Calculated properties

compound, case, theory, remark, initial-state Zn 1s binding-energy shift (relative to its element's mean in the defect-free film) [eV], initial-state Zn 1s binding-energy shift (relative to the same atom without the defect) [eV]
amorphous InGaZnO4, "Zn atom (bonded to 4 O; to 5 O without the defect; 2.46 Å from the defect) at an O vacancy holding two H (charge +2; as one H on metal and a hydroxyl; the missing O was bonded to 1 In, 1 Ga and 1 Zn; nearest metals Ga at 1.8 Å, In at 2.4 Å, Zn at 2.5 Å, Zn at 3.0 Å and Ga at 3.6 Å)", r2SCAN, "not checked against measurements; a learned potential made the glass; without the cell's charged background, about 0.2 eV higher per unit of positive charge; with the core hole its sign may differ", 0.50, 0.23